DFT results

We ran SevenNet-0 (machine-learned potential) on a neutral As antisite on the Al site in AlB2As3 (P3m1, no. 156) (54-atom simulation cell, with respect to the elemental phases) and found that its energy of formation is 0.65 eV.
When Cu2MgGeO4 (I-4, no. 82) is calculated with GGA-PBEsol, the average volume per atom is 11.7 Å³/atom.
When Ge at the C position (5-fold site) in Mg2C3 (C2/m, no. 12) (1 out of 24) is calculated with DFT-LDA (remark: doubtful: it includes the strain energy of another functional's geometry), the ΔE_sub is 1.71 eV.
When a (010) thin film of IrMn2 (approximately 7 Å thick, with Co on the outermost Ir sites) is calculated with r²SCAN, the total magnetic moment per atom is 3.13 μB/atom.
We ran HSE on the (001) facet of Pd4CaGe2 (P4_2/mnm, no. 136) (5.8 Å thin film) and found that its workfunction is 4.07 eV.
We ran DFT-LDA on Lu substituting for Hf (site 2 of 2) in Hf3N4 (C2/m) (1 in 12) (remark: doubtful) and found that its cell spin magnetic moment is 0.001 μB and its highest spin magnetic moment among all atomic sites is 0.000 μB.
When the (110) facet of AlCu2Ta (P4mm, no. 99) (8.0 Å thin film) is calculated with SevenNet-l3i5 (machine-learned potential), the surface energy per unit area is 1.75 J m-2.
We ran r²SCAN on SnYMg2N (P4/mmm, no. 123) and found that its density of states N(E) averaged over approximately EF ± 0.4 eV is 0.069 states/eV per atom.
We ran PET-OMat-S (machine-learned potential) on the (110) surface of RhIr2Te6 (C2/m) (7.9 Å film) and found that its surface energy per unit area is 0.85 J m-2.
When a neutral Cl monovacancy in Eu2H3Cl (P-3m1, no. 164) (24 atoms/cell) is calculated with r²SCAN (remark: doubtful), the cell spin magnetic moment is 56.88 μB and the highest spin magnetic moment among all atomic sites is 6.753 μB.
When a neutral Nb vacancy in TiNbWN3 (P-6) (36-atom cell, from the pure elements) is calculated with r²SCAN, the energy of formation is 3.67 eV.
We ran GGA-PBEsol on a (010) film of Ru2PtGa3 (about 13 Å thick ({110} on the underlying cubic axes)) and found that its unit-cell parameter a is 3.091 Å, its cell parameter along the b axis is 4.184 Å, its average distance from each atom to its closest neighbor is 2.570 Å and its thickness d from the bottommost to the topmost atom is 10.92 Å.